{"compound": "the gas-phase dissociative electron attachment e⁻ + B(OH)3 → B(OH)2 + OH⁻", "method": "PBE0-D3(BJ)//ωB97X-D3(BJ)", "remark": "not checked against measurements", "thermochemical threshold Eth(0 K) [eV]": 4.53}
{"compound": "freestanding (110)-oriented ZrO2 thin film 8 cation layers thick, cut from the ferroelectric orthorhombic Pca2_1 phase", "system": "polarization along c, HF adsorbed on both sides, 1 per side per 37 Å² surface cell", "method": "r2SCAN+rVV10", "remark": "not checked against measurements", "surface energy σ (mean of both faces, relative to the crystal and free HF at 0 K) [J/m^2]": 0.67, "ΔE vs. bulk m-phase (P21/c) and free HF at 0 K [meV per cation]": 229.2, "parent-crystal ΔE vs. bulk monoclinic (P21/c) [meV per cation]": 34.8, "total-energy change on adsorption per HF added to the pristine slab (negative if stabilizing) [eV]": -2.818}